Computed values

With r²SCAN+rVV10, we obtain for a neutral Si atom on Sb's site in clean InSb(110) surface (1.80 nm² surface cell) a mean length of the Si atom's bonds to the host (in the top atomic layer) of 2.60 Å, a mean length of the Si atom's bonds to the host (in the second atomic layer) of 2.59 Å, a mean length of the Si atom's bonds to the host (in the third atomic layer) of 2.60 Å, a mean length of the Si atom's bonds to the host (in the fourth atomic layer) of 2.59 Å and a mean length of the Si atom's bonds to the host (in the sixth atomic layer) of 2.59 Å.